DFT results

Crystal; System; Theory; Remark; Energy relative to the bulk rutile (P42/mnm) phase [meV per cation]; Energy of the crystal that it was cut from relative to the bulk rutile (P42/mnm) phase [meV per cation]
substrate-free brookite-type TiO2 film ((100) orientation, 6 cation layers); indexed on a 9.2 × 5.4 × 5.1 Å cell, in-plane lattice relaxed, with areas as cut, bare; r²SCAN on r²SCAN+rVV10 geometries; "not checked against measurements; these methods wrongly put other TiO2 phases below rutile"; 282.7; -28.7